glassy Al2O3-HfO2-La2O3-MgO (26.6 mol% Al2O3, 18.2 mol% MgO and 13.3 mol% La2O3, balance HfO2) | r2SCAN+rVV10 (remark: a learned potential made the glass) | density: 5.948 g cm⁻³ | modulus of elasticity in tension: 117 GPa | average coordination number of the cations: 5.44 | bond length averaged over all bonds: 2.093 Å | formation energy: -3.47 eV atom⁻¹
glassy Al0.82Y0.18O1.5 | r2SCAN+rVV10 (remark: a learned potential made the glass) | density: 3.586 g cm⁻³ | modulus of elasticity in tension: 140 GPa | average coordination number of the cations: 4.88 | bond length averaged over all bonds: 1.922 Å | formation energy: -3.35 eV atom⁻¹
glassy Hf0.62Y0.2Mg0.18O1.05N0.45 | r2SCAN+rVV10 (remark: a learned potential made the glass) | density: 7.978 g cm⁻³ | modulus of elasticity in tension: 154 GPa | average coordination number of the cations: 5.80 | bond length averaged over all bonds: 2.157 Å | formation energy: -3.01 eV atom⁻¹
glassy HfO2-MgO (50 mol% MgO, balance HfO2) | r2SCAN+rVV10 (remark: a learned potential made the glass) | density: 6.984 g cm⁻³ | modulus of elasticity in tension: 134 GPa | average coordination number of the cations: 5.54 | bond length averaged over all bonds: 2.067 Å | formation energy: -3.39 eV atom⁻¹
glassy SnO2-Al2O3-ZrO2-ZnO (14.3 mol% Al2O3, 9.1 mol% ZrO2 and 5.7 mol% ZnO, balance SnO2) | r2SCAN+rVV10 (remark: a learned potential made the glass) | density: 5.758 g cm⁻³ | modulus of elasticity in tension: 125 GPa | average coordination number of the cations: 5.59 | bond length averaged over all bonds: 2.020 Å | formation energy: -2.20 eV atom⁻¹
glassy Ge44Se44Te12 | r2SCAN+rVV10 (remark: a learned potential made the glass) | density: 4.803 g cm⁻³ | modulus of elasticity in tension: 24.6 GPa | CN_avg: 2.87 | bond length averaged over all bonds: 2.503 Å | formation energy: -0.110 eV atom⁻¹
amorphous Hf53Nb25La22 oxide | r2SCAN+rVV10 (remark: a learned potential made the glass) | density: 7.389 g cm⁻³ | modulus of elasticity in tension: 117 GPa | average coordination number of the cations: 6.45 | bond length averaged over all bonds: 2.180 Å | formation energy: -3.52 eV atom⁻¹
glassy In2O3-SnO2-ZrO2 (32.3 mol% ZrO2 and 24.2 mol% In2O3, balance SnO2) | r2SCAN+rVV10 (remark: a learned potential made the glass) | density: 6.407 g cm⁻³ | modulus of elasticity in tension: 118 GPa | average coordination number of the cations: 5.93 | bond length averaged over all bonds: 2.119 Å | formation energy: -2.28 eV atom⁻¹
glassy Se38Te37Sb25 | r2SCAN+rVV10 (remark: a learned potential made the glass) | density: 5.433 g cm⁻³ | modulus of elasticity in tension: 18.0 GPa | bond length averaged over all bonds: 2.711 Å | formation energy: -0.0512 eV atom⁻¹
glassy Se51Ge27Sb22 | r2SCAN+rVV10 (remark: a learned potential made the glass) | density: 5.014 g cm⁻³ | modulus of elasticity in tension: 23.9 GPa | CN_avg: 2.81 | bond length averaged over all bonds: 2.554 Å | formation energy: -0.128 eV atom⁻¹
glassy In0.61Sn0.39O1.695 | r2SCAN+rVV10 (remark: a learned potential made the glass) | density: 6.852 g cm⁻³ | modulus of elasticity in tension: 121 GPa | average coordination number of the cations: 5.80 | bond length averaged over all bonds: 2.125 Å | formation energy: -1.79 eV atom⁻¹
amorphous Si95Zr5 oxynitride with 25% N | r2SCAN+rVV10 (remark: a learned potential made the glass) | density: 2.578 g cm⁻³ | modulus of elasticity in tension: 98.3 GPa | average coordination number of the cations: 4.06 | bond length averaged over all bonds: 1.683 Å | formation energy: -2.42 eV atom⁻¹
amorphous Si70Sr30 oxynitride with 25% N | a learned potential | density: 3.215 g cm⁻³ | atomic number density ρ_0: 70.08 atoms/nm³ | average coordination number of the cations: 4.859
glassy Si0.81Ca0.19ON0.54 | r2SCAN+rVV10 (remark: a learned potential made the glass) | density: 2.654 g cm⁻³ | modulus of elasticity in tension: 108 GPa | average coordination number of the cations: 4.34 | bond length averaged over all bonds: 1.875 Å | formation energy: -2.33 eV atom⁻¹
glassy Zn0.66Sn0.34O1.34 | r2SCAN+rVV10 (remark: a learned potential made the glass) | density: 6.143 g cm⁻³ | modulus of elasticity in tension: 116 GPa | average coordination number of the cations: 4.87 | bond length averaged over all bonds: 2.028 Å | formation energy: -1.66 eV atom⁻¹
glassy GeO2-doped In2O3 (23 mol% GeO2) | r2SCAN+rVV10 (remark: a learned potential made the glass) | density: 6.538 g cm⁻³ | modulus of elasticity in tension: 104 GPa | average coordination number of the cations: 5.44 | bond length averaged over all bonds: 2.117 Å | formation energy: -1.78 eV atom⁻¹
glassy Te52Ge30Sb18 | r2SCAN+rVV10 (remark: a learned potential made the glass) | density: 5.683 g cm⁻³ | modulus of elasticity in tension: 25.6 GPa | CN_avg: 2.87 | bond length averaged over all bonds: 2.786 Å | formation energy: 0.0439 eV atom⁻¹
glassy Ga2O3-SnO2-SiO2-GeO2 (27 mol% SiO2, 22.7 mol% Ga2O3 and 13.5 mol% GeO2, balance SnO2) | r2SCAN+rVV10 (remark: a learned potential made the glass) | density: 4.690 g cm⁻³ | modulus of elasticity in tension: 85.4 GPa | average coordination number of the cations: 4.73 | bond length averaged over all bonds: 1.882 Å | formation energy: -2.06 eV atom⁻¹
glassy Zn0.51In0.49O1.245 | r2SCAN+rVV10 (remark: a learned potential made the glass) | density: 6.377 g cm⁻³ | modulus of elasticity in tension: 102 GPa | average coordination number of the cations: 4.87 | bond length averaged over all bonds: 2.081 Å | formation energy: -1.66 eV atom⁻¹
glassy HfO2-Nb2O5 (28.2 mol% Nb2O5, balance HfO2) | r2SCAN+rVV10 (remark: a learned potential made the glass) | density: 6.867 g cm⁻³ | modulus of elasticity in tension: 101 GPa | average coordination number of the cations: 5.99 | bond length averaged over all bonds: 2.051 Å | formation energy: -3.30 eV atom⁻¹
glassy Se61Sb39 | r2SCAN+rVV10 (remark: a learned potential made the glass) | density: 5.224 g cm⁻³ | modulus of elasticity in tension: 19.0 GPa | CN_avg: 2.62 | bond length averaged over all bonds: 2.648 Å | formation energy: -0.184 eV atom⁻¹
glassy S71Ge19Te10 | r2SCAN+rVV10 (remark: a learned potential made the glass) | density: 2.893 g cm⁻³ | modulus of elasticity in tension: 13.4 GPa | CN_avg: 2.39 | bond length averaged over all bonds: 2.239 Å | formation energy: -0.110 eV atom⁻¹
amorphous Zn79Sn21 oxide | r2SCAN+rVV10 (remark: a learned potential made the glass) | density: 5.859 g cm⁻³ | modulus of elasticity in tension: 97.1 GPa | average coordination number of the cations: 4.55 | bond length averaged over all bonds: 2.005 Å | formation energy: -1.61 eV atom⁻¹
glassy SiO2-B2O3-CaO (17.6 mol% B2O3 and 15.3 mol% CaO, balance SiO2) | r2SCAN+rVV10 (remark: a learned potential made the glass) | density: 2.264 g cm⁻³ | modulus of elasticity in tension: 50.9 GPa | average coordination number of the cations: 4.01 | bond length averaged over all bonds: 1.719 Å | formation energy: -2.89 eV atom⁻¹
glassy HfO2-doped Ta2O5 (11.3 mol% HfO2) | r2SCAN+rVV10 (remark: a learned potential made the glass) | density: 7.546 g cm⁻³ | modulus of elasticity in tension: 96.8 GPa | average coordination number of the cations: 5.72 | bond length averaged over all bonds: 1.972 Å | formation energy: -3.05 eV atom⁻¹
amorphous As13Se58S29 | r2SCAN+rVV10 (remark: a learned potential made the glass) | density: 3.614 g cm⁻³ | modulus of elasticity in tension: 10.7 GPa | CN_avg: 2.13 | bond length averaged over all bonds: 2.304 Å | formation energy: 0.0618 eV atom⁻¹
glassy SiO2-B2O3-ZnO (17.5 mol% ZnO and 9.3 mol% B2O3, balance SiO2) | r2SCAN+rVV10 (remark: a learned potential made the glass) | density: 2.400 g cm⁻³ | modulus of elasticity in tension: 47.9 GPa | average coordination number of the cations: 3.76 | bond length averaged over all bonds: 1.641 Å | formation energy: -2.70 eV atom⁻¹
glassy MgO-doped SiO2 (11 mol% MgO) | a learned potential | density: 2.237 g cm⁻³ | atomic number density ρ_0: 67.23 atoms/nm³ | average coordination number of the cations: 4.044
melt-quenched amorphous Co71B11Si9Y9 | r²SCAN (remark: a learned potential made the glass) | density: 7.449 g cm⁻³ | CN_avg: 11.9 | bond length averaged over all bonds: 2.541 Å | formation energy: -0.0707 eV atom⁻¹
glassy In2O3-GeO2-Ga2O3 (31.9 mol% GeO2 and 12.6 mol% Ga2O3, balance In2O3) | r2SCAN+rVV10 (remark: a learned potential made the glass) | density: 6.301 g cm⁻³ | modulus of elasticity in tension: 107 GPa | average coordination number of the cations: 5.32 | bond length averaged over all bonds: 2.067 Å | formation energy: -1.82 eV atom⁻¹
glassy Te34.6Ge24Sb22S13.4Si6 | a learned potential | density: 4.977 g cm⁻³ | atomic number density ρ_0: 31.78 atoms/nm³ | ⟨CN⟩: 3.016
glassy S65Ga30Ge5 | r2SCAN+rVV10 (remark: a learned potential made the glass) | density: 3.095 g cm⁻³ | modulus of elasticity in tension: 30.1 GPa | bond length averaged over all bonds: 2.278 Å | formation energy: -0.514 eV atom⁻¹